First-principles data

PBEsol+DMFT gives hexagonal Ga2PbNi2 (P63/mmc, No. 194) a largest local d moment surviving at long times in the paramagnet of 0.026 μB, a highest instantaneous on-site magnetic moment of the d electrons of 0.969 μB and a quasi-particle mass in units of the bare band mass of 1.153.
PBEsol+DMFT gives orthorhombic Pt5V3 (Cmmm, No. 65) a largest local d moment surviving at long times in the paramagnet of 0.624 μB, a highest instantaneous on-site magnetic moment of the d electrons of 2.008 μB and a quasi-particle mass in units of the bare band mass of 1.409.
PBEsol+DMFT gives Ag2TiS3 (Cmc21) a largest local d moment surviving at long times in the paramagnet of 0.000 μB and a highest instantaneous on-site magnetic moment of the d electrons of 1.486 μB.
PBEsol+DMFT gives tetragonal CuAg3Co3Rh (P-4m2, No. 115) a largest local d moment surviving at long times in the paramagnet of 1.703 μB and a highest instantaneous on-site magnetic moment of the d electrons of 1.891 μB.
PBEsol+DMFT gives VMnIrCo (Pmmm) a largest local d moment surviving at long times in the paramagnet of 1.344 μB, a highest instantaneous on-site magnetic moment of the d electrons of 2.386 μB and a quasi-particle mass in units of the bare band mass of 2.211.
PBEsol+DMFT gives tetragonal NiW4 (I4/m, No. 87) (-3% biaxial strain in the (001) plane) a largest local d moment surviving at long times in the paramagnet of 0.082 μB, a highest instantaneous on-site magnetic moment of the d electrons of 1.080 μB and a quasi-particle mass in units of the bare band mass of 1.094.
PBEsol+DMFT gives orthorhombic Pd2Fe (Pnma, No. 62) a largest local d moment surviving at long times in the paramagnet of 2.900 μB and a highest instantaneous on-site magnetic moment of the d electrons of 3.021 μB.
PBEsol+DMFT predicts that VReTe4 (Cm) (at 4 GPa) has a largest local d moment surviving at long times in the paramagnet of 0.195 μB, a highest instantaneous on-site magnetic moment of the d electrons of 1.855 μB and a quasi-particle mass in units of the bare band mass of 1.117.
PBEsol+DMFT gives Ti4NiGaN2 (P-6m2) (-1% uniaxial strain along [1-100]) a largest local d moment surviving at long times in the paramagnet of 0.126 μB, a highest instantaneous on-site magnetic moment of the d electrons of 1.549 μB and a quasi-particle mass in units of the bare band mass of 1.220.
PBEsol+DMFT gives rhombohedral Pd4SrO8 (R-3m, No. 166) (+3% biaxial strain in the (0001) plane) a largest local d moment surviving at long times in the paramagnet of 1.461 μB and a highest instantaneous on-site magnetic moment of the d electrons of 1.606 μB.
PBEsol+DMFT gives orthorhombic Ni3Co3FeMn (Amm2, No. 38) a largest local d moment surviving at long times in the paramagnet of 2.882 μB and a highest instantaneous on-site magnetic moment of the d electrons of 3.229 μB.
PBEsol+DMFT gives orthorhombic AgCuPt2Mn4 (C222, No. 21) (+3% biaxial strain in the (001) plane) a largest local d moment surviving at long times in the paramagnet of 3.795 μB and a highest instantaneous on-site magnetic moment of the d electrons of 3.908 μB.
PBEsol+DMFT predicts that monoclinic Pt3CrS8 (C2/m, No. 12) has a largest local d moment surviving at long times in the paramagnet of 3.018 μB and a highest instantaneous on-site magnetic moment of the d electrons of 3.264 μB.
PBEsol+DMFT predicts that hexagonal titanium(IV) selenide (P63/mmc, No. 194) has a largest local d moment surviving at long times in the paramagnet of 0.020 μB, a highest instantaneous on-site magnetic moment of the d electrons of 1.466 μB and a quasi-particle mass in units of the bare band mass of 1.087.
PBEsol+DMFT predicts that hexagonal AlPd3AuNi (P-6m2, No. 187) has a largest local d moment surviving at long times in the paramagnet of 0.252 μB, a highest instantaneous on-site magnetic moment of the d electrons of 1.003 μB and a quasi-particle mass in units of the bare band mass of 1.433.
PBEsol+DMFT predicts that monoclinic Co2Mn13 (C2/m, No. 12) (at 7.5 GPa) has a largest local d moment surviving at long times in the paramagnet of 0.695 μB, a highest instantaneous on-site magnetic moment of the d electrons of 2.125 μB and a quasi-particle mass in units of the bare band mass of 1.703.